{"compound": "IrPd3Si4", "space_group": "Pm", "system": "+1.5% uniaxial strain along [001]", "method": "DFT (PBE)", "density of states within about 0.2 eV of the Fermi level [states/eV per atom]": 0.244, "energy relative to the unstrained cell [meV/atom]": 1.554, "uniaxial stress, positive in tension [GPa]": 2.215}